First-principles data

With PBEsol+D3(BJ), we obtain for In2Al3GaN6 (space group Cm, monoclinic) an energy relative to the composition-weighted average of InGa2N3 and InAl2N3 in their Cm forms of -0.980 meV atom⁻¹.